Sn3SiC4 [P-43m] (+0.5% biaxial strain in the (001) plane) was studied in HSE06@PBE, where its computed smallest direct gap equals 2.345 eV.